Computed values

GGA-PBEsol predicts that the band of the rock of CH3 bonded to N (mixed with the antisymmetric N-C stretch of CH3 bonded to N; the 3rd highest in wavenumber of 3 such; one mode per cell) at the reacting site after the step Ge-H* + SiMe3(NMe2) → Ge-NMe2* + SiHMe3 on (2×1)-reconstructed Ge(100) surface with each dimer atom capped by a single H (supercell cross-section 1.3 nm²) (remark: not checked against measurements; the product may have lower forms; rough, from few k-points) has a sum of the two in-plane components of the infrared intensity per cell of 1.3 km/mol.
r2SCAN+rVV10 predicts that the band of the twist of CH2 bonded to C and N (mixed with the rock of CH3 bonded to C; 3 modes per cell) at the reacting site before the step O-H* + O-Hf(NEtMe)3* → (O)2Hf(NEtMe)2* + HNEtMe (earlier: Hf(NEtMe)4 binds at O-H and loses NEtMe as HNEtMe) on amorphous SiO2 with 4.1 OH per nm² (1.5 nm² cell) (remark: not checked against measurements; one small patch, and a learned potential made the glass) has an IR intensity per cell from the dynamic dipole normal to the surface of 0.7 km/mol.
r2SCAN+rVV10 gives the band of the bend of SiH bonded to two Cl and Si (the higher in wavenumber of 2 such; one mode per cell) at the reacting site after the step SiH2Cl2(g) → SiHCl2* + H* (at the two atoms of one dimer (bare Si and bare Si)) on pristine Si(001)(2×1) (supercell cross-section 2.4 nm²) (remark: not checked against measurements; this method's intensities are noisy on Si and Ge, and weak ones by twofold or more; the product may have lower forms) an IR intensity per cell from the dynamic dipole normal to the surface of 0.1 km/mol.
GGA-PBEsol predicts that the band of the twist of NH2 bonded to Mo and Si (mixed with the wag of NH2 bonded to Mo and Si; one mode per cell) at the reacting site after the step Mo(CO)6 → Mo(CO)5* + CO on β-Si3N4(0001) covered with NH2 (6.0 nm⁻²) and NH (6.0 nm⁻²) (supercell cross-section 1.5 nm²) (remark: not checked against measurements; the product may have lower forms) has an IR intensity per cell from the dynamic dipole normal to the surface of 28 km/mol.
r2SCAN+rVV10 gives the band of the Si-Si stretch of SiH bonded to two Cl and Si (mixed with the motion of the slab's own bonds; symmetric Si-Cl stretch of Cl bonded to Si; one mode per cell) at the reacting site after the step SiH2Cl2(g) → SiHCl2* + H* (at the two atoms of one dimer (bare Si and bare Si)) on clean Si0.5Ge0.5(001)-2×1 (2.5 nm² cell) (remark: not checked against measurements; this method's intensities are noisy on Si and Ge, and weak ones by twofold or more; the product may have lower forms) an IR intensity per cell from the dynamic dipole normal to the surface of 5.5 km/mol.
GGA-PBEsol gives the band of the Si-O stretch of O bonded to Si and two Zr (mixed with the skeletal bend at Si bonded to three C and O; one mode per cell) at the reacting site after the step O-H* + SiMe3(NMe2) → O-SiMe3* + HNMe2 on hydroxylated monoclinic ZrO2(-111) (bridging OH density 4.5 nm⁻²) (supercell cross-section 1.3 nm²) (remark: not checked against measurements; the product may have lower forms; rough, from few k-points) a sum of the two in-plane components of the infrared intensity per cell of 1.7 km/mol.
r2SCAN+rVV10 gives the band of the antisymmetric deformation of CH3 bonded to Si (6 modes per cell) at the reacting site after the step O-H* + SiMe3(NMe2) → O-SiMe3* + HNMe2 on hydroxylated (-111) face of monoclinic-phase HfO2 with singly coordinated OH at 2.3 nm⁻² and bridging OH at 2.3 nm⁻² (supercell cross-section 1.3 nm²) (remark: not checked against measurements; the product may have lower forms) an IR intensity per cell from the dynamic dipole normal to the surface of 9.4 km/mol.
GGA-PBEsol predicts that the band of the Ge-H stretch of GeH3 bonded to Si (one mode per cell) at the reacting site after the step GeH4(g) → GeH3* + H* (at the two atoms of one dimer (bare Si and bare Si)) on clean Si0.75Ge0.25(001)-2×1 (supercell cross-section 2.4 nm²) (remark: not checked against measurements; the product may have lower forms) has an IR intensity per cell from the dynamic dipole normal to the surface of 18 km/mol.
r2SCAN+rVV10 predicts that the band of the O-H stretch of weakly hydrogen-bonded OH bonded to two Al (the higher in wavenumber of 2 such; one mode per cell) at the reacting site after the step O-H* + SiMe2(NMe2)2 → O-SiMe2(NMe2)* + HNMe2 on hydroxylated α-Al2O3(0001), with 15.3 bridging OH per nm² (1.4 nm² cell) (remark: not checked against measurements; the product may have lower forms) has an IR intensity per cell from the dynamic dipole normal to the surface of 38 km/mol.
rev-vdW-DF2 gives the band of the Al-N stretch of NH2 bonded to Al (mixed with the rock of NH2 bonded to Al; motion of the slab's own bonds; the higher in wavenumber of 2 such; one mode per cell) at the reacting site before the step N-H* + Hf(NMe2)4 → N-Hf(NMe2)3* + HNMe2 on AlN(10-10) with 1 ML NH2 atop surface Al and 1 ML H atop surface N (one per site) (supercell cross-section 0.9 nm²) (remark: not checked against measurements) an IR intensity per cell from the dynamic dipole normal to the surface of 2.4 km/mol.